DFT results

ZrSiO4 in I41/amd, Ge migration by the interstitial mechanism, path: the lowest for long-range travel along one line, charge +4 by r²SCAN (remark: depends on the cell's size; a rival form or path lies close; not checked against measurements) -> E_m(ΔV/V_0 = -1.5%, hydrostatic strain) 1.119 eV, E_m(ΔV/V_0 = +1.5%, hydrostatic strain) 1.241 eV, E_m at -2% biaxial (001) in-plane strain 1.171 eV, E_m at +2% biaxial (001) in-plane strain 1.175 eV, minimum hopping barrier among orientations at ε = -1% under uniaxial stress σ ∥ [100] 1.104 eV, minimum hopping barrier among orientations at ε = +1% under uniaxial stress σ ∥ [100] 1.097 eV
CaF2 in Fm-3m, Ti migration by the interstitial mechanism, path: the lowest for long-range travel, charge +2 by r²SCAN (remark: the supercell may bias an open shell's anisotropy; not checked against measurements) -> E_m(ΔV/V_0 = -1.5%, hydrostatic strain) 3.534 eV, E_m(ΔV/V_0 = +1.5%, hydrostatic strain) 3.343 eV, migration energy at -2% biaxial strain in the (001) plane for the most favorable orientation 3.493 eV, migration energy at +2% biaxial strain in the (001) plane for the most favorable orientation 3.113 eV, minimum hopping barrier among orientations at ε = -1% under uniaxial stress σ ∥ [110] 3.380 eV, minimum hopping barrier among orientations at ε = +1% under uniaxial stress σ ∥ [110] 3.337 eV
rutile tin dioxide in P4_2/mnm, N_{i} diffusion, path: the lowest for long-range travel along one line, charge +1 by r²SCAN (remark: a change of spin could lower the barrier; a rival form or path lies close; the supercell may bias an open shell's anisotropy; not checked against measurements) -> E_m(ΔV/V_0 = -1.5%, hydrostatic strain) 1.265 eV, E_m(ΔV/V_0 = +1.5%, hydrostatic strain) 1.383 eV, E_m at -2% biaxial (001) in-plane strain 1.315 eV, E_m at +2% biaxial (001) in-plane strain 1.327 eV, minimum hopping barrier among orientations at ε = -1% under uniaxial stress σ ∥ [100] 1.336 eV, minimum hopping barrier among orientations at ε = +1% under uniaxial stress σ ∥ [100] 1.337 eV